- AlGeSr(112̄0) in #187, 4.3 Å thick film: PBE mean distance to the nearest neighbour 2.748 Å, distance between the film's outermost nuclei 2.446 Å, shortest distance between two atoms 2.459 Å
- RbS₂Y(112̄0) in #166, 6.1 Å thick film: r2SCAN mean distance to the nearest neighbour 2.818 Å, distance between the film's outermost nuclei 4.752 Å, shortest distance between two atoms 2.589 Å
- BaSnF4 in P4/nmm, sheet, 1 layer: PBE+D3(BJ) mean distance to the nearest neighbour 2.346 Å, height between the outermost atoms 8.313 Å, lattice constant a 4.391 Å
- In3PAs2 in C2221, (110) surface, 17.1 Å film: PBEsol mean distance to the nearest neighbour 2.586 Å, distance between the film's outermost nuclei 15.89 Å, shortest distance between two atoms 2.528 Å
- NbScSi₂(010) in #26, 10.4 Å thick film: PBE mean distance to the nearest neighbour 2.533 Å, distance between the film's outermost nuclei 9.412 Å, shortest distance between two atoms 2.391 Å
- antifluorite Li2S in Fm-3m, (111) surface, 13.2 Å film: PBE mean distance to the nearest neighbour 2.458 Å, distance between the film's outermost nuclei 11.27 Å, shortest distance between two atoms 2.425 Å
- AlInMgO₄(112̄0) in #160, 6.6 Å thick film: PBEsol mean distance to the nearest neighbour 1.907 Å, distance between the film's outermost nuclei 5.256 Å, shortest distance between two atoms 1.778 Å
- ordered Ga₀.₂₅Al₀.₇₅N(112̄0) in #156, 4.7 Å thick film: PBEsol mean distance to the nearest neighbour 1.835 Å, distance between the film's outermost nuclei 3.259 Å, shortest distance between two atoms 1.792 Å
- WMoN2 in I4mm, (110) surface, 4.0 Å film: PBE mean distance to the nearest neighbour 1.985 Å, distance between the film's outermost nuclei 2.152 Å, shortest distance between two atoms 1.978 Å
- ilmenite-type calcium tin oxide(0001), 20.3 Å thick film: PBEsol mean distance to the nearest neighbour 2.103 Å, distance between the film's outermost nuclei 18.78 Å, shortest distance between two atoms 2.048 Å
- AlCCrNb(112̄0) in #187, 4.5 Å thick film: PBEsol mean distance to the nearest neighbour 2.140 Å, distance between the film's outermost nuclei 2.934 Å, shortest distance between two atoms 1.900 Å
- AgIO₄(100) in #121, 13.0 Å thick film: PBEsol mean distance to the nearest neighbour 1.893 Å, distance between the film's outermost nuclei 12.49 Å, shortest distance between two atoms 1.804 Å
- ordered PbS₀.₅Te₀.₅(112̄0) in #156, 4.3 Å thick film: PBEsol mean distance to the nearest neighbour 2.783 Å, distance between the film's outermost nuclei 2.471 Å, shortest distance between two atoms 2.701 Å
- chalcopyrite MgSiN2 in I-42d, (110) surface, 4.9 Å film: PBE mean distance to the nearest neighbour 1.773 Å, distance between the film's outermost nuclei 3.639 Å, shortest distance between two atoms 1.646 Å
- AgAlTe2 in R-3m, (11-20) surface, 8.2 Å film: PBE mean distance to the nearest neighbour 2.638 Å, distance between the film's outermost nuclei 10.84 Å, shortest distance between two atoms 2.629 Å
- Mn2CoNiP2 in P21/m, (010) surface, 6.8 Å film: PBEsol mean distance to the nearest neighbour 2.220 Å, distance between the film's outermost nuclei 5.283 Å, shortest distance between two atoms 2.135 Å